Calculated properties

| Compound | Symmetry | Case | Method | Remark | IP [eV] |
|---|---|---|---|---|---|
| GeP | C2/m | sheet, 2 layers | revPBE+D3(BJ) | doubtful: the k-mesh, or the interpolation on it, may be too coarse | 4.94 |
| HfSSe | P3m1 | sheet, 1 layer | DFT-PBEsol | doubtful | 5.97 |
| MgZn2O3 | C2/m | (100) surface, 8.9 Å film | DFT (LDA) | - | 4.99 |
| W2MoSeS5 | - | 2D sheet | DFT-HSE06 | doubtful | 5.89 |
| monoclinic AlGaO3(100) slab | - | film thickness 17.7 Å | HSE06@PBE | - | 8.42 |
| ordered Ge0.5Si0.5O2(110) slab | C222_1 | film thickness 15.2 Å | DFT (LDA) | - | 8.57 |
| Al2GaP2As(010) slab | Imm2 | film thickness 5.9 Å | DFT-PBE | - | 5.27 |
| B2NP(11-20) slab | R3m | film thickness 7.2 Å | vdW-DF | - | 5.18 |
| ordered AlSe0.5S0.5 | - | point defect V_Al× (next to 1 Al and 3 S) in a sheet, calculated in a cell of 36 atoms | HSE03 | doubtful | 6.03 |
| ZrSSe | Cm | 2D sheet, 1-layer-thick film | DFT (LDA) | doubtful | 6.31 |
| MgZnO2 | Cm | (010) surface, 8.1 Å film | DFT-PBE | - | 5.66 |
| SnSSe | P3m1 | 2D sheet, 2-layer slab | DFT-r2SCAN | - | 6.29 |